Calculated properties

| compound | space group | system | functional | remark | result |
|---|---|---|---|---|---|
| CaPdAu | C2/m | neutral palladium vacancy defect (Vac_Pd), 36-atom host supercell | vdW-DF2 | - | density of states within about 0.4 eV of the Fermi energy 0.377 states/eV per atom |
| In₂HfSiO₇ | Cm | - | GGA-PBEsol | doubtful: the cell and its end members may not have kept one structure | mixing energy relative to In₂Hf₂O₇ and In₂Si₂O₇ in the C2/m structure 1.922 meV atom⁻¹ |
| gallium antimonide | R3̄m | - | GGA-PBEsol | - | density of states within about 0.2 eV of the Fermi energy 0.046 states/eV per atom |
| MAX-phase Ti₂GaC | - | - | r²SCAN+SOC | - | density of states within about 0.2 eV of the Fermi energy 0.331 states/eV per atom |
| scandium digermanide | C2/c | neutral germanium vacancy defect (Vac_Ge) (site 2 of 3), 48-atom host supercell | GGA-PBEsol | - | density of states within about 0.4 eV of the Fermi energy 0.433 states/eV per atom |
| Zr₅Sb₄ | P6₃/mcm | phosphorus incorporated on the antimony sublattice (P_Sb) (8-fold site), 1/16 substitution | vdW-DF2 | doubtful: it includes the strain energy of another functional's geometry | substitution energy -1.9 eV |
| ScTiIr | P6̄2m | (101̄0) slab, t_film = 15.0 Å | PET-MAD-S 1.6 (machine-learned potential) | - | surface energy per unit area 2.2 J m-2 |
| Ti₄Ru₅Ga | P4/mmm | (1 1 0) slab, t_film = 4.3 Å | HSE | doubtful: it includes the strain energy of another functional's geometry | surface energy per unit area 2.8 J m-2 |
| hexagonal tungsten carbide | P6̄m2 | lead incorporated on the tungsten sublattice (Pb_W), 1/18 substitution | optB88-vdW | doubtful: it includes the strain energy of another functional's geometry | substitution energy 8.6 eV |
| Ta₃V₂Re₆Si | Cmmm | - | r²SCAN | - | mean atomic volume 15 Å³/atom |
| Mg₂Si₃O₈ | C2/m | - | SevenNet-l3i5 (machine-learned potential) | - | lowest zone-center optical phonon frequency (negative if imaginary) 244.5 cm-1 |
| Pt₂Ag₇ | P6̄2m | - | GGA-PBEsol | - | formation energy per atom 0.1 eV atom⁻¹ |
| ilmenite-type zinc metasilicate | R3̄ | sodium incorporated on the zinc sublattice (Na_Zn), 1/8 substitution | r²SCAN | - | unit-cell parameter a 4.756 Å; unit-cell parameter c 13.84 Å; avg. dopant–NN distance (3 neighbors) 2.115 Å; ΔV/V (per-atom volumes) 0.807 % |
| Na₃BrI₂ | Immm | - | M11 | - | calculated largest eigenvalue gap in the neighborhood of the Fermi level 9.364 eV; calculated E_LUMO − E_HOMO 9.364 eV |
| Cs₄FeO₃ | P1̄ | gold incorporated on the iron sublattice (Au_Fe), 1/4 substitution | r²SCAN+rVV10 | doubtful: it includes the strain energy of another functional's geometry | substitution energy 2.3 eV |
| K₂YScTe₈ | P422 | - | PET-OMat-S (machine-learned potential) | - | mean atomic volume 34 Å³/atom |